Computed values

TiTeF8 (space group P2_1/m, No. 11) / r2SCAN+rVV10 / calculated bandgap energy 3.67 eV
Ba2Sb2Te5 (space group P2_12_12_1, No. 19) / HSEsol / cell volume per atom 35.4 Å³/atom
MgHf2Ta4N8H2 (space group P-3m1) / DFT (r2SCAN) / cell volume per atom 10.3 Å³/atom
AGS (space group Fd-3m, No. 227) / hybrid DFT (HSE06) / calculated minimum vertical gap between the valence and conduction bands 0.64 eV [experiment: AgGaS2 (chalcopyrite, I-42d): band gap = 2.55 eV]